Calculated properties

Ru3B4 (space group R-3m) was studied in r2SCAN, where its average volume per atom equals 9.6 Å^3/atom. a (001)-oriented LaMnAsTe surface (space group I-4m2) was studied in r2SCAN+rVV10, where its E_vac − E_VBM equals 5.40 eV. Within HSE06, polylithionite-1M (KLi2AlSi4O10F2) (space group C2) is found to have a calculated bandgap energy of 7.47 eV. NiTi2Te5 (space group P21/m) was studied in r2SCAN+rVV10, where its ΔH_f equals -0.65 eV per atom. Cu3VO3 (space group P21) was studied in r2SCAN+U, where its maximum local magnetic moment equals 0.15 μ_B, its spontaneous magnetization equals 0.02 T, its Fermi-level spin polarization magnitude equals 44 % and its energy of the lowest non-ferromagnetic order relative to the ferromagnetic state equals 6 meV per magnetic atom. Within r2SCAN+rVV10, Ru3V2O10 (space group P42/mnm) is found to have a maximum local magnetic moment of 0.97 μ_B, a spontaneous magnetization of 0.00 T, a Fermi-level spin polarization magnitude of 0.00 % and an energy of the lowest non-ferromagnetic order relative to the ferromagnetic state of -7 meV per magnetic atom. Ba2SbI (space group R-3m) was studied in r2SCAN, where its K_0 equals 22 GPa. W2O5I2 (space group C2/c) was studied in G0W0@r2SCAN, where its calculated E_g,dir − E_g (G0W0, no excitonic effects) equals 0.09 eV. Li3Co2CrO6 (space group P-3m1) was studied in r2SCAN+U, where its theoretical density equals 4.84 g/cc and its energy relative to competing phases equals 5 meV per atom. a (10-10)-oriented Li2O surface (space group P63/mmc) was studied in r2SCAN, where its E_vac − E_VBM equals 3.67 eV. a (110)-oriented fluorite-type PtAl2 surface was studied in r2SCAN, where its workfunction equals 4.58 eV. CuNiHfO4 (space group P1) was studied in r2SCAN+U, where its theoretical density equals 7.86 g/cc and its energy relative to competing phases equals 129 meV per atom. BaGeIrO6 (space group P312) was studied in r2SCAN, where its energy relative to competing phases equals 22 meV per atom. Cu3AgPO2 (space group Amm2) was studied in r2SCAN+rVV10, where its ΔH_f equals -0.57 eV per atom. Within r2SCAN+rVV10, GeIrF8 (space group Pc) is found to have a calculated bandgap energy of 0.37 eV. Mg4HfN4 (space group Pbam) was studied in r2SCAN, where its average volume per atom equals 12.5 Å^3/atom.